Simulation summary

Q: What does r2SCAN+rVV10 give for hexagonal SrNiO3 (space group #194) (-3% strain applied along the [1-100] axis) (remark: doubtful)?
A: The harmonic mean of the directional hole effective masses is 3.928 mₑ.

Task: estimate the mBEEF result for C2N2O6S2 (space group C2/c) (at 6 GPa) (remark: doubtful).
Answer: harmonic mean of the directional hole effective masses 4.538 mₑ